We ran GGA-PBE on Cd5HgS3Se3 [Pm] and found that its density is 5.401 g/cm^3, its average distance from each atom to its closest neighbor is 2.602 angstrom, its lattice parameter a is 7.442 angstrom, its b lattice parameter is 4.301 angstrom, its unit-cell edge length c is 10.52 angstrom and its cell angle beta (conventional cell) is 90.10 °. When MgZnRh4O8 [F-43m] is calculated with HSE06 (remark: doubtful: the step to a band edge, which was taken from another method's bands, may not hold here), the calculated bandgap is 2.85 eV.